Computed values

Sc2CrAuC [P4/mmm] was studied in r2SCAN + SOC, where its magnetic anisotropy constant K equals -11.5 MJ/m³, its anisotropy energy E_ani equals -5.8 meV per magnetic atom and its spin magnetization μ₀M equals 0.35 T.